First-principles data

## amorphous SiO2 with 4.1 OH per nm², TiCl4 adsorbed on a full inhibitor layer of bis(dimethylamino)dimethylsilane (bound by SiMe2(NMe2)2 + H* → SiC4H12N* + C2H7N; 2.1 per nm²), 1.45 nm² cell
r2SCAN+rVV10 results
remark: not checked against measurements; one patch of a glass that a learned potential made; the slab has a lower form
molecular adsorption energy (negative if bound): -0.68 eV